Calculated properties

Within GGA-PBEsol, MgPtGa in P6<sub>3</sub>/mmc is found to have a R at 589 nm of 69.61 %, an index of refraction at 589 nm of 1.417, an optical extinction coefficient at a wavelength of 589 nm of 3.579, an index of refraction at 193 nm of 1.588 and an optical extinction coefficient at a wavelength of 193 nm of 1.685.

Within rev-vdW-DF2, CdCu<sub>2</sub>ZnO<sub>4</sub> in Pmm2 (at the lattice parameters of MgCu<sub>2</sub>ZnO<sub>4</sub>) is found to have a R at 589 nm of 22.15 %, an index of refraction at 589 nm of 1.998, an optical extinction coefficient at a wavelength of 589 nm of 1.130, an index of refraction at 193 nm of 1.545 and an optical extinction coefficient at a wavelength of 193 nm of 1.438.

NaLiRu<sub>2</sub>Se<sub>6</sub> in C2 was studied in r²SCAN, where its R at 589 nm equals 35.51 %, its index of refraction at 589 nm equals 3.116, its optical extinction coefficient at a wavelength of 589 nm equals 1.545, its index of refraction at 193 nm equals 1.739 and its optical extinction coefficient at a wavelength of 193 nm equals 1.300.

Mg<sub>4</sub>Pt<sub>2</sub>GaSn in P-6m2 was studied in mBEEF, where its R at 589 nm equals 51.05 %, its index of refraction at 589 nm equals 3.003, its optical extinction coefficient at a wavelength of 589 nm equals 2.918, its index of refraction at 193 nm equals 1.283 and its optical extinction coefficient at a wavelength of 193 nm equals 1.783.

Within GGA-PBEsol, Au4TeSe5 in I4/m (on the lattice of Ag4TeSe5) is found to have a R at 589 nm of 78.83 %, an index of refraction at 589 nm of 1.770, an optical extinction coefficient at a wavelength of 589 nm of 5.076, an index of refraction at 193 nm of 0.849 and an optical extinction coefficient at a wavelength of 193 nm of 1.615.

SrPbSn<sub>2</sub>O<sub>6</sub> in I-42m (+3% equibiaxial strain in (100)) was studied in HSE06+BSE, where its R at 589 nm equals 16.77 % and its index of refraction at 589 nm equals 2.387.

Within TASK, Ga4SbBi3 in P-43m is found to have a R at 589 nm of 40.60 %, an optical extinction coefficient at a wavelength of 589 nm of 1.859, an index of refraction at 193 nm of 0.952 and an optical extinction coefficient at a wavelength of 193 nm of 2.388.

W<sub>5</sub>Mo<sub>7</sub> in P2/m (+2% equibiaxial strain in (001)) was studied in r²SCAN, where its R at 589 nm equals 57.65 % and its index of refraction at 193 nm equals 1.071.

Within r2SCAN+rVV10, MnRh<sub>3</sub>O<sub>8</sub> in R-3m (remark: doubtful) is found to have a R at 589 nm of 22.17 %, an index of refraction at 589 nm of 2.578, an optical extinction coefficient at a wavelength of 589 nm of 0.669, an index of refraction at 193 nm of 1.725 and an optical extinction coefficient at a wavelength of 193 nm of 1.637.

graphite (C) in P6<sub>3</sub>/mmc (under uniaxial strain of +0.75% in the [1-100] direction) was studied in mTASK, where its R at 589 nm equals 25.66 %, its index of refraction at 589 nm equals 2.359, its optical extinction coefficient at a wavelength of 589 nm equals 1.187, its index of refraction at 193 nm equals 0.792 and its optical extinction coefficient at a wavelength of 193 nm equals 1.003. As measured, unstrained C (graphite, P63/mmc) has a refractive index of 2.5 (at 589 nm).

Within GGA-PBEsol, GeMg4O5 in I4/mmm (remark: doubtful) is found to have a R at 589 nm of 15.99 %.

PdPt<sub>3</sub>Ge<sub>8</sub> in Pm-3m was studied in LAK (remark: doubtful), where its R at 589 nm equals 52.34 %, its index of refraction at 589 nm equals 2.890 and its optical extinction coefficient at a wavelength of 589 nm equals 3.021.

PdPt<sub>3</sub>Al<sub>8</sub> in Pm-3m was studied in GGA-PBEsol, where its R at 589 nm equals 83.34 %, its optical extinction coefficient at a wavelength of 589 nm equals 3.269 and its optical extinction coefficient at a wavelength of 193 nm equals 1.304.

CaZnCdTeO<sub>6</sub> in R3 was studied in HSE06+BSE, where its R at 589 nm equals 11.52 % and its index of refraction at 589 nm equals 2.027.

In<sub>6</sub>N<sub>2</sub>P<sub>3</sub>Sb in Pm was studied in r²SCAN, where its R at 589 nm equals 30.43 %, its index of refraction at 589 nm equals 3.223, its optical extinction coefficient at a wavelength of 589 nm equals 0.834, its index of refraction at 193 nm equals 1.602 and its optical extinction coefficient at a wavelength of 193 nm equals 2.360.

Li<sub>9</sub>NO<sub>3</sub> in Pm-3m was studied in HSE06+BSE, where its R at 589 nm equals 10.83 % and its index of refraction at 589 nm equals 1.981.

Within SOGGA11, Mo<sub>3</sub>Ga<sub>2</sub> in P4/mbm (at the lattice parameters of Mo<sub>3</sub>Al<sub>2</sub>) is found to have a R at 589 nm of 50.77 %, an index of refraction at 589 nm of 4.164, an optical extinction coefficient at a wavelength of 589 nm of 2.676, an index of refraction at 193 nm of 1.593 and an optical extinction coefficient at a wavelength of 193 nm of 1.553.

Within r²SCAN, bcc Nb is found to have a R at 589 nm of 53.82 %, an optical extinction coefficient at a wavelength of 589 nm of 3.155, an index of refraction at 193 nm of 0.786 and an optical extinction coefficient at a wavelength of 193 nm of 3.004. As measured, Nb (Im-3m) has a refractive index of 3.03 (at 632.8 nm).

cubic PbVO<sub>3</sub> was studied in GGA-PBEsol (remark: doubtful), where its R at 589 nm equals 23.12 %, its index of refraction at 589 nm equals 2.823, its optical extinction coefficient at a wavelength of 589 nm equals 0.268, its index of refraction at 193 nm equals 2.393 and its optical extinction coefficient at a wavelength of 193 nm equals 1.843.

MnAu<sub>5</sub> in Pmmn (without spin polarization) was studied in GGA-PBEsol (remark: doubtful: it relaxed to a cell whose proportions differ from the given one's by over 8%), where its R at 589 nm equals 69.59 %, its index of refraction at 589 nm equals 2.738, its optical extinction coefficient at a wavelength of 589 nm equals 4.695, its index of refraction at 193 nm equals 1.465 and its optical extinction coefficient at a wavelength of 193 nm equals 1.602.

W2Ru in I4/mmm was studied in AM05, where its R at 589 nm equals 56.90 %, its index of refraction at 589 nm equals 2.915, its optical extinction coefficient at a wavelength of 589 nm equals 3.424, its index of refraction at 193 nm equals 1.304 and its optical extinction coefficient at a wavelength of 193 nm equals 3.060.

Within r2SCANh, MgGa<sub>2</sub>SnN<sub>4</sub> in Amm2 (remark: doubtful: the k-mesh, or the interpolation on it, may be too coarse) is found to have a R at 589 nm of 17.89 %, an index of refraction at 589 nm of 2.449 and an optical extinction coefficient at a wavelength of 589 nm of 0.188.

Within MS1, MgMn<sub>2</sub>Rh<sub>3</sub> in P4/mmm is found to have a R at 589 nm of 59.34 %, an index of refraction at 589 nm of 2.296, an optical extinction coefficient at a wavelength of 589 nm of 3.424, an index of refraction at 193 nm of 0.931 and an optical extinction coefficient at a wavelength of 193 nm of 1.889.

VMo<sub>3</sub> in Fm-3m (at 7.5 GPa) was studied in GGA-PBEsol, where its R at 589 nm equals 57.58 % and its index of refraction at 193 nm equals 0.830.